Calculated properties

crystal & case & theory & remark & result \\
\hline
pristine ($\bar{1}$11) facet of m-ZrO$_2$ & I atom (bonded to Hf) of intact adsorbed HfI4, θ = 0.75 nm⁻² & PBEsol ΔSCF on r²SCAN+rVV10 geometries & not checked against measurements & core-level I 3d5/2 binding-energy shift (relative to I bonded to Hf in gaseous HfI4) -2.33 eV \\
OH-terminated anatase TiO$_2$(001) (4.7 terminal OH nm⁻²) & I atom (bonded to Ti of the surface) of reacted SiH2I2 (split into H2ISi (on O) and I (on Ti)), θ = 0.78 nm⁻² & PBEsol ΔSCF on r²SCAN+rVV10 geometries & not checked against measurements; the real surface's full reconstruction is left out; other products may be lower & core-level I 3d5/2 binding-energy shift (relative to I bonded to Si in gaseous SiH2I2) -2.46 eV \\
amorphous HfO2 with 6.7 OH per nm² & I atom (bonded to Hf of the surface; accepting an H bond from O) of reacted SiI4 (split into I3Si (on O) and I (on Hf)), coverage 0.84 per nm² & HSE06 ΔSCF on r²SCAN+rVV10 geometries & not checked against measurements; one small patch, and a learned potential made the glass; other products may be lower & core-level I 3d5/2 binding-energy shift (relative to I bonded to Si in gaseous SiI4) -3.65 eV \\